Simulation summary

Mg on Zn's site next to N on O's site in InGaZnO4 in P2/m (with its cations ordered, on the O site with 2 Ga + 2 Zn neighbours at a mean 1.99 Å, net spin 1 μB at charge +2 and 0 μB at charge +1, in a metastable form at charge +1) was studied in HSE06 (remark: one charge is never the lowest (negative U); the pair isn't bound at some charges; such barriers missed their lab check, and real ones can be far lower), where its ΔE$_b$ for electron capture, q = +2 (classical, from potential energy curves along the configuration coordinate) equals 0.01 eV, its Marcus activation energy for electron capture by the defect in charge state +2 equals 0.01 eV, its classical hole trapping barrier from configuration-coordinate potential energy curves, defect charge +1 before capture equals 0.01 eV and its Marcus barrier for hole capture in charge state +1 equals 0.01 eV.
Si$_{\mathrm{C}}$–F$_{\mathrm{i}}$ in 4H-silicon carbide in P6$_3$mc, hexagonal (at the k site of C, total magnetic moment 0 μ_B for q = +3 and 1 μ_B for q = +2) was studied in HISS (remark: one charge is never the lowest (negative U); such barriers missed their lab check, and real ones can be far lower), where its classical hole trapping barrier from configuration-coordinate potential energy curves, defect charge +2 before capture equals 0.06 eV.
Within r2SCAN, N$_{\mathrm{i}}$ in ordered Hf$_{0.5}$Zr$_{0.5}$O$_2$ in Pc, monoclinic (total magnetic moment 0 μB for q = -1 and 1 μB for q = -2) (remark: one charge is never the lowest (negative U); the host also self-traps holes; such barriers missed their lab check, and real ones can be far lower) is found to have a classical hole trapping barrier from configuration-coordinate potential energy curves, defect charge -2 before capture of 0.09 eV.
S$_{\mathrm{O}}$ in monoclinic gallium oxide (3-fold Ga-coordinated O site, mean distance 1.91 Å, total magnetic moment 0 μB for q = +4 and 1 μB for q = +3, metastable configuration for q = +4) was studied in DD-r2SCAN (remark: it has rearranged away from the named sites; the same atoms are lower as another defect; a lower electronic state was found; one charge is never the lowest (negative U); one vibration describes it poorly; from an extrapolated curve; such barriers missed their lab check, and real ones can be far lower), where its ΔE$_b$ for electron capture, q = +4 (classical, from potential energy curves along the configuration coordinate) equals 0.02 eV and its Marcus activation energy for electron capture by the defect in charge state +4 equals 0.00 eV.
Within DD-r2SCAN, F$_{\mathrm{O}}$–V$_{\mathrm{O}}$ in corundum (alumina) (N↑ − N↓ equivalent to 0 μB at q = +3 and 1 μB at q = +2, higher-lying local minimum at q = +3) (remark: the pair isn't bound at some charges; such barriers missed their lab check, and real ones can be far lower) is found to have a classical hole trapping barrier from configuration-coordinate potential energy curves, defect charge +2 before capture of 0.98 eV and a Marcus barrier for hole capture in charge state +2 of 0.91 eV.
P$_{\mathrm{Si}}$ in Si$_2$N$_2$O (disilicon dinitride oxide) in Cmc2$_1$, orthorhombic (total magnetic moment 0 μB for q = +1 and 1 μB for q = 0) was studied in HSE06 (remark: one charge is never the lowest (negative U); such barriers missed their lab check, and real ones can be far lower), where its classical hole trapping barrier from configuration-coordinate potential energy curves, defect charge 0 before capture equals 0.97 eV.
Sn on Zn's site next to interstitial H in wurtzite ZnO in P63mc (net spin 0 μB at charge +3 and 1 μB at charge +2, in a metastable form at charge +3) was studied in HSE06 (remark: one charge is never the lowest (negative U); the pair isn't bound at some charges; one vibration describes it poorly; such barriers missed their lab check, and real ones can be far lower), where its classical hole trapping barrier from configuration-coordinate potential energy curves, defect charge +2 before capture equals 0.12 eV.
C on O's site next to a vacancy of O in monoclinic HfO2 in P21/c (on the O site with 3 Hf neighbours at a mean 2.08 Å and the O site with 3 Hf neighbours at a mean 2.08 Å, net spin 1 μB at charge +3 and 0 μB at charge +2, in a metastable form at charge +2) was studied in HISS (remark: it has rearranged away from the named sites; one charge is never the lowest (negative U); the host also self-traps holes; from an extrapolated curve; such barriers missed their lab check, and real ones can be far lower), where its classical hole trapping barrier from configuration-coordinate potential energy curves, defect charge +2 before capture equals 0.97 eV.
O$_{\mathrm{i}}$ in hexagonal lanthanum oxide (total magnetic moment 1 μB for q = -1 and 0 μB for q = -2) was studied in HSE06 (remark: one charge is never the lowest (negative U); the carrier changes its orbital on the way; such barriers missed their lab check, and real ones can be far lower), where its ΔE$_b$ for electron capture, q = -1 (classical, from potential energy curves along the configuration coordinate) equals 0.89 eV and its Marcus activation energy for electron capture by the defect in charge state -1 equals 1.13 eV.
Within HISS, Se on Si's site next to interstitial F in diamond cubic Si in Fd-3m (net spin 0 μB at charge +1 and 1 μB at charge 0) (remark: it has rearranged away from the named sites; such barriers missed their lab check, and real ones can be far lower) is found to have a ΔE$_b$ for electron capture, q = +1 (classical, from potential energy curves along the configuration coordinate) of 0.03 eV and a Marcus activation energy for electron capture by the defect in charge state +1 of 0.02 eV.
Within DD-r2SCAN, N$_{\mathrm{O}}$–V$_{\mathrm{O}}$ in c-indium oxide (N↑ − N↓ equivalent to 1 μB at q = +2 and 0 μB at q = +1, higher-lying local minimum at q = +1) (remark: one charge is never the lowest (negative U); the host also self-traps holes; such barriers missed their lab check, and real ones can be far lower) is found to have a classical hole trapping barrier from configuration-coordinate potential energy curves, defect charge +1 before capture of 0.24 eV and a Marcus barrier for hole capture in charge state +1 of 0.13 eV.
Within HISS, Sc$_{\mathrm{Ga}}$–F$_{\mathrm{i}}$ in hexagonal gallium nitride (total magnetic moment 0 μB for q = +1 and 1 μB for q = 0) (remark: the same atoms are lower as another defect; a lower electronic state was found; one charge is never the lowest (negative U); one vibration describes it poorly; such barriers missed their lab check, and real ones can be far lower) is found to have a ΔE$_b$ for electron capture, q = +1 (classical, from potential energy curves along the configuration coordinate) of 0.14 eV and a classical hole trapping barrier from configuration-coordinate potential energy curves, defect charge 0 before capture of 0.45 eV.
Within DD-r2SCAN, As$_{\mathrm{Al}}$ in 2H-aluminum nitride (total magnetic moment 1 μB for q = -1 and 0 μB for q = -2) (remark: one charge is never the lowest (negative U); such barriers missed their lab check, and real ones can be far lower) is found to have a ΔE$_b$ for electron capture, q = -1 (classical, from potential energy curves along the configuration coordinate) of 0.07 eV and a Marcus activation energy for electron capture by the defect in charge state -1 of 0.09 eV.
Within HSE06, Tc$_{\mathrm{Ti}}$ in rutile titanium dioxide in P4$_2$/mnm, tetragonal (total magnetic moment 2 μB for q = -1 and 3 μB for q = -2) (remark: depends on the cell's size; from an extrapolated curve; such barriers missed their lab check, and real ones can be far lower) is found to have a ΔE$_b$ for electron capture, q = -1 (classical, from potential energy curves along the configuration coordinate) of 0.06 eV and a Marcus activation energy for electron capture by the defect in charge state -1 of 0.06 eV.
Mg on Si's site next to P on Si's site in alpha-quartz SiO2 in P3221 (net spin 1 μB at charge 0 and 0 μB at charge -1) was studied in r2SCAN (remark: from an extrapolated curve; such barriers missed their lab check, and real ones can be far lower), where its classical hole trapping barrier from configuration-coordinate potential energy curves, defect charge -1 before capture equals 0.33 eV.
Mg$_{\mathrm{Zr}}$ in monoclinic zirconia in P2$_1$/c, monoclinic (total magnetic moment 2 μB for q = +2 and 1 μB for q = +1) was studied in HSE06 (remark: the same atoms are lower as another defect; the host also self-traps holes; from an extrapolated curve; such barriers missed their lab check, and real ones can be far lower), where its classical hole trapping barrier from configuration-coordinate potential energy curves, defect charge +1 before capture equals 0.15 eV and its Marcus barrier for hole capture in charge state +1 equals 0.16 eV.
Se$_{\mathrm{Zn}}$ in cubic zinc selenide (total magnetic moment 1 μB for q = +1 and 0 μB for q = 0) was studied in HISS (remark: from an extrapolated curve; such barriers missed their lab check, and real ones can be far lower), where its ΔE$_b$ for electron capture, q = +1 (classical, from potential energy curves along the configuration coordinate) equals 0.82 eV and its classical hole trapping barrier from configuration-coordinate potential energy curves, defect charge 0 before capture equals 0.08 eV.
Interstitial H in zinc-blende GaP in F-43m (net spin 1 μB at charge 0 and 0 μB at charge -1, in a metastable form at charge -1) was studied in r2SCAN (remark: one charge is never the lowest (negative U); such barriers missed their lab check, and real ones can be far lower), where its ΔE$_b$ for electron capture, q = 0 (classical, from potential energy curves along the configuration coordinate) equals 0.12 eV, its Marcus activation energy for electron capture by the defect in charge state 0 equals 0.09 eV and its Marcus barrier for hole capture in charge state -1 equals 1.27 eV.
Within HISS, Te$_{\mathrm{As}}$–V$_{\mathrm{Ga}}$ in zinc blende gallium arsenide (total magnetic moment 1 μB for q = -1 and 0 μB for q = -2) (remark: the carrier changes its orbital on the way; from an extrapolated curve; such barriers missed their lab check, and real ones can be far lower) is found to have a ΔE$_b$ for electron capture, q = -1 (classical, from potential energy curves along the configuration coordinate) of 0.28 eV.
Within r2SCAN, Mn$_{\mathrm{Mg}}$ in MgO (magnesium oxide) in Fm-3m, cubic (total magnetic moment 4 μB for q = +1 and 5 μB for q = 0) (remark: from an extrapolated curve; such barriers missed their lab check, and real ones can be far lower) is found to have a ΔE$_b$ for electron capture, q = +1 (classical, from potential energy curves along the configuration coordinate) of 0.47 eV and a classical hole trapping barrier from configuration-coordinate potential energy curves, defect charge 0 before capture of 0.14 eV.
Within HISS, Ni$_{\mathrm{Y}}$ in C-type yttrium oxide (6-fold O-coordinated Y site, mean distance 2.28 Å, total magnetic moment 1 μB for q = -2 and 0 μB for q = -3, metastable configuration for q = -2) (remark: it has rearranged away from the named sites; a lower electronic state was found; such barriers missed their lab check, and real ones can be far lower) is found to have a ΔE$_b$ for electron capture, q = -2 (classical, from potential energy curves along the configuration coordinate) of 0.21 eV and a Marcus activation energy for electron capture by the defect in charge state -2 of 0.20 eV.
Within DD-r2SCAN, C on Si's site next to a vacancy of N in β-Si3N4 in P63/m (on the N site with 3 Si neighbours at a mean 1.73 Å, net spin 0 μB at charge +3 and 1 μB at charge +2) (remark: one charge is never the lowest (negative U); the carrier changes its orbital on the way; from an extrapolated curve; such barriers missed their lab check, and real ones can be far lower) is found to have a ΔE$_b$ for electron capture, q = +3 (classical, from potential energy curves along the configuration coordinate) of 1.14 eV.
Ti$_{\mathrm{C}}$ in C (carbon) in Fd-3m, cubic (total magnetic moment 0 μB for q = 0 and 1 μB for q = -1) was studied in HSE06 (remark: from an extrapolated curve; such barriers missed their lab check, and real ones can be far lower), where its ΔE$_b$ for electron capture, q = 0 (classical, from potential energy curves along the configuration coordinate) equals 0.27 eV.
V$_{\mathrm{Ge}}$–O$_{\mathrm{i}}$ in zinc blende Si$_{0.5}$Ge$_{0.5}$ in F-43m, cubic (chemically ordered alloy, total spin moment of 0 μ_B in the 0 charge state and 1 μ_B in the -1 charge state, with the -1 state in a metastable geometry) was studied in HISS (remark: from an extrapolated curve; such barriers missed their lab check, and real ones can be far lower), where its ΔE$_b$ for electron capture, q = 0 (classical, from potential energy curves along the configuration coordinate) equals 0.20 eV.